Er1 Fe1 O3 (Pnma), at the r2SCAN+rVV10 geometry | HSE (remark: on the structure from r²SCAN+rVV10) | ε_inf: 4.96
Cr2 O4 Zn1 (Fd-3m) | HSE06+D3 | ε_inf: 4.36
rock-salt SrSe (Fm-3m) | GGA-PBEsol | ε_inf: 5.39 [expt.: electronic permittivity = 4.9 (rock-salt)]
2H-MoSe2 | revPBE+D3 | ε_inf: 15.1 [expt.: electronic permittivity = 17.1 (2H, in the basal plane, infrared reflectivity)]
tetragonal KN3 | revPBE+D3 | ε_inf: 2.47 [expt.: electronic permittivity = 2.3]
cubic double perovskite Ba2YTaO6 | RPBE | ε_inf: 4.55
Ba1 F4 Mg1 (Cmc21) | RPBE | ε_inf: 2.20
olivine LiFePO4, structure optimized with r2SCAN+U | r²SCAN+U with independent particles and HSE06's gap | ε_inf: 2.91
chalcostibite CuSbS2 (Pnma), crystal structure from r2SCAN with D4 dispersion | r²SCAN | ε_inf: 12.2
CdI2-type CoBr2, at the r2SCAN+U+rVV10 geometry | r²SCAN+U+rVV10 with independent particles and r²SCAN+U+rVV10's gap | ε_inf: 4.50
kyawthuite (BiSbO4) | HSEsol | ε_inf: 4.69
wurtzite ZnS (P63mc) | HSE06+D3 | ε_inf: 5.11 [expt.: ZnS (phase not stated): electronic permittivity = 5]
B2 Ba1 Cu1 O5 (C2) | HSE06+D3 | ε_inf: 2.97
B1 PbS | RPBE | ε_inf: 14.1 [expt.: electronic permittivity = 18.4 (NaCl type, 77 K)]
KTP-type TlTiO(PO4) | revPBE | ε_inf: 4.30
BaSm2ZnO5 (Pnma) | HSE | ε_inf: 4.07